Simulation summary

| compound | functional | remark | computed lowest direct band-gap energy E_dir [eV] | lab value |
|---|---|---|---|---|
| chalcopyrite CuGaTe2 | optB86b-vdW | doubtful: the gap is so narrow that the bands may be crossed or inverted | 0.144 | band gap = 1.23 eV (chalcopyrite) |